Simulation summary

Task: estimate the DD-RSH-CAM result for Ag_Zr in ordered Hf0.5Zr0.5O2 (Cmmm, #65).
Answer: nearest-neighbour distance d_NN of Ag (neighbour: O), charge -3 2.28 angstrom and off-center displacement of Ag (charge state -3) 0.01 angstrom

Q: What does r2SCAN meta-GGA give for Ag_Ti in cubic perovskite TiSrO3?
A: The nearest-neighbour distance d_NN of Ag (neighbour: O), charge -2 is 2.09 angstrom, the off-center displacement of Ag (charge state -2) is 0.00 angstrom, the nearest-neighbour distance d_NN of Ag (neighbour: O), charge -3 is 2.16 angstrom and the off-center displacement of Ag (charge state -3) is 0.12 angstrom.

Task: estimate the r2SCAN meta-GGA result for Ag_Hf in HfSiO4 (I41/amd, #141) (remark: this charge state isn't settled).
Answer: nearest-neighbour distance d_NN of Ag (neighbour: O), charge +1 2.03 angstrom, off-center displacement of Ag (charge state +1) 0.31 angstrom, nearest-neighbour distance d_NN of Ag (neighbour: O), charge 0 2.04 angstrom, off-center displacement of Ag (charge state 0) 0.29 angstrom, nearest-neighbour distance d_NN of Ag (neighbour: O), charge -1 2.13 angstrom and off-center displacement of Ag (charge state -1) 0.28 angstrom